Computed values

- UPd2Ga2 [I4/mmm]: PBEsol+SOC N(E) within ~0.4 eV of E_F 1.532 states/eV per atom, maximum atom-resolved spin moment 2.010 μ_B, highest atom-resolved orbital moment m_L in absolute value 2.877 μ_B